Simulation summary

formula, space group, system, method, result
fluorite-type TiH₂, -, (001) in-plane biaxial strain of -4.5%, DFT (PBEsol), "resistivity times mean free path, ρλ (in the basal plane) 16.16 10⁻¹⁶ Ω m²; resistivity times mean free path, ρλ (along c) 22.68 10⁻¹⁶ Ω m²; energy relative to the unstrained cell 1.890 meV/atom; mean in-plane stress, positive in tension -4.168 GPa"
hcp Cd, P6₃/mmc, "ε_[0001] = +1.6%, uniaxial", DFT (PBEsol), "resistivity times mean free path, ρλ (in the basal plane) 12.12 10⁻¹⁶ Ω m²; resistivity times mean free path, ρλ (along c) 11.89 10⁻¹⁶ Ω m²"
fcc Ca, Fm-3m, -3% biaxial strain in the (001) plane, PBE+D3(BJ), "resistivity times mean free path, ρλ (in the basal plane) 12.54 10⁻¹⁶ Ω m²; resistivity times mean free path, ρλ (along c) 12.25 10⁻¹⁶ Ω m²; energy relative to the unstrained cell 4.969 meV/atom; mean in-plane stress, positive in tension -0.699 GPa"
rock-salt LaTe, Fm3̄m, (111) in-plane biaxial strain of -3%, DFT (PBEsol), "resistivity times mean free path, ρλ (in the basal plane) 14.50 10⁻¹⁶ Ω m²; resistivity times mean free path, ρλ (along c) 14.01 10⁻¹⁶ Ω m²; energy relative to the unstrained cell 6.807 meV/atom; mean in-plane stress, positive in tension -1.183 GPa"